DFT results

MACE-MPA-0 (machine-learned potential) run on GeSi₂N₄ in Pm, [010], [100] shear strain component = +3% finished: E(ε) − E(0) = 2.754 meV per atom, shearing stress = 2.613 GPa
PET-MAD-S 1.6 (machine-learned potential) run on RbCuTiN₂ in P4̄m2, -1.5% [100] uniaxial strain finished: E(ε) − E(0) = 1.585 meV per atom, σ (uniaxial, tension positive) = -1.919 GPa